{"formula": "Pt2CoSc3", "sg": "P4/mmm", "xc": "r²SCAN", "density of states within about 0.2 eV of the Fermi energy [states/eV per atom]": 0.396, "spin polarisation near the Fermi level [%]": 29.76, "maximum atom-resolved spin moment [μB]": 1.497}
{"formula": "TiHf2VO8", "sg": "C222", "case": "-1% biaxial strain in the (100) plane", "xc": "r²SCAN", "remark": "doubtful: the cells may be in different spin or electronic states, so their differences needn't come from the stated change", "shortest V nearest-neighbour distance [angstrom]": 1.949, "longest V–X distance (X = first-shell neighbor) [angstrom]": 1.949}
{"formula": "AlSc2BN4", "sg": "Pm", "xc": "GGA-PBEsol", "conduction-band effective mass [m_e]": 1.18}
{"formula": "PbSnAs2", "sg": "R3m", "xc": "r2SCAN+rVV10", "remark": "without LO-TO splitting", "ω_max(Γ) [1/cm]": 159}
{"formula": "ordered MgTiIrIn0.5Al0.5", "sg": "P-4m2", "case": "-1% biaxial strain in the (001) plane", "xc": "HSE", "calculated lowest direct band-gap energy E_dir [eV]": 1.523, "50th-percentile optical transition energy [eV]": 3.494, "total energy per atom referenced to zero strain [meV atom⁻¹]": 0.965, "mean biaxial stress (tension positive) [GPa]": -1.478}
{"formula": "Rb2KAu3Bi2", "sg": "R-3m", "case": "+1.5% shear strain between [0001] and [11-20]", "xc": "r²SCAN", "calculated lowest direct band-gap energy E_dir [eV]": 1.425}
{"formula": "AuY4AsSe2", "sg": "P2/m", "case": "+1.6% uniaxial strain along [010]", "xc": "SevenNet-l3i5 (machine-learned potential)", "volume per atom [Å³ per atom]": 25.4}
{"formula": "ScLuO3", "sg": "R3c", "xc": "HSE", "calculated Eg [eV]": 6.31}